At the r2SCAN+rVV10 level, a 4-atom Ta nanocluster on the CH3-capped Si(111) surface, one CH3 per top Si atom (remark: this method missed its lab check; reactions weren't searched for, so a lower one may exist) shows an energy of a form that breaks surface bonds, relative to the lowest intact form of -6.90 eV.